First-principles data

With r2SCAN, static, by perturbation theory, we obtain for Zn2PCl in Pna21 a static Kurtz–Perry coefficient dKP of 10.82 pm/V and a static SHG coefficient d for parallel polarizations in the optimal direction of 21.27 pm/V.
Calculations on NbRb3Te4 in P-421c with r2SCAN+rVV10 yield a crystallographic density Dx of 4.24 g/cm3, a decomposition energy (negative if stable) of 32 meV atom⁻¹ and a cohesive energy per atom of 3.37 eV per atom.